Simulation summary

Crystal  Symmetry  experimental value  Functional  Formation energy [eV atom⁻¹]
TlPbCuO2  P-1  -  r2SCAN+rVV10  -0.82
Ba2UO2(PO4)2  C2/m  -  r2SCAN  -3.10
La2PoI2  P-3m1  -  r2SCAN+rVV10  -1.56
ZrZnAl2  P42/mmc  -  r2SCAN  -0.52
cuprostibite (dicopper antimonide)  -  formation enthalpy -2.74 kcal/mol (298 K)  PBE  0.02
CrP2O6  C2/m  -  r2SCAN+U  -2.29
Li5Te2Br  R3m  -  HSEsol  -1.26
SrPa2O6  P63/mcm  -  r2SCAN  -3.66
AlPS4  P-42c  -  r2SCAN+rVV10  -0.65
TiCuGeAs  P4/nmm  -  r2SCAN+rVV10  -0.48
Li5CrCl8  Cmmm  -  r2SCAN+U  -1.88
Cs2KAg2Cl5  Immm  -  r2SCAN+rVV10  -1.64
Ag2SeS4  Fmm2  -  PBE  -0.01
iron aluminate  I41/amd  FeAl2O4 (Fd-3m): formation enthalpy -1995.3 kJ/mol, or -2.9543 eV/atom (298 K)  r2SCAN+U  -2.86
Os2TaAl  Fm-3m  -  r2SCAN  -0.65
Sr(OH)2·2H2O  Aea2  -  r2SCAN+rVV10  -1.44